Calculations on Sn substituting for Zr in Zr2ZnN [R-3m] (1 in 14) with r2SCAN-L yield a DOS near E$_F$ (about ±0.4 eV) of 0.474 states/eV per atom.
Calculations on the zirconium niobium carbide ZrNb$_3$C$_4$ [R$\bar{3}$m, no. 166] with PBEsol yield a DOS near E$_F$ (about ±0.4 eV) of 0.333 states/eV per atom.
With HSE06, we obtain for Se on the As site ($\mathrm{Se_{As}}$) in Al$_3$N$_2$As [I$\bar{4}$m2, no. 119] (-0.75% biaxial strain in the (001) plane (indexed on the ordered cell), 20% Se doping) a DOS near E$_F$ (about ±0.4 eV) of 0.090 states/eV per atom.
Calculations on In on the Zn site ($\mathrm{In_{Zn}}$) in ordered Ba$_{0.5}$Sr$_{0.5}$PdZn [P$\bar{3}$m1, no. 164] (sublattice concentration 1/8) with PBEsol yield a DOS near E$_F$ (about ±0.4 eV) of 0.437 states/eV per atom.
With LDA, we obtain for a neutral H interstitial in VRh6Al [P4/mmm] (32-atom cell) a DOS near E$_F$ (about ±0.4 eV) of 0.799 states/eV per atom.
With PBEsol, we obtain for Pd on the Ni site ($\mathrm{Pd_{Ni}}$) (next to 2 Au and 10 Ni) in Ni$_8$Au intermetallic [I4/mmm, no. 139] (doped with 4.17% palladium) a DOS near E$_F$ (about ±0.4 eV) of 1.505 states/eV per atom, a spin polarisation in the vicinity of the Fermi level of -63.54 %, a net spin magnetisation per cell of 13.79 Bohr magnetons and a highest spin moment of any atom of 0.633 Bohr magnetons.
With HSEsol, we obtain for Ru substituting for Ir in IrCoNi2Al4 [R-3m] (1 in 4) a DOS near E$_F$ (about ±0.4 eV) of 0.169 states/eV per atom, a spin polarisation in the vicinity of the Fermi level of 30.27 %, a net spin magnetisation per cell of 8.9 Bohr magnetons and a highest spin moment of any atom of 1.520 Bohr magnetons.
Calculations on Zn substituting for In (site 1 of 5) in Cu11In9 [P2/m] (1 in 18) with vdW-DF2 yield a DOS near E$_F$ (about ±0.4 eV) of 0.265 states/eV per atom.